| formula | symmetry | case | functional | calculated bandgap energy [eV] | experimental value |
|---|---|---|---|---|---|
| willemite-II Si3N4 | I-43d | at 15 GPa | GFN1-xTB (tight binding) | 4.79 | Si3N4 (amorphous) at ambient pressure: band gap = 4.8 eV (photoelectron spectroscopy) |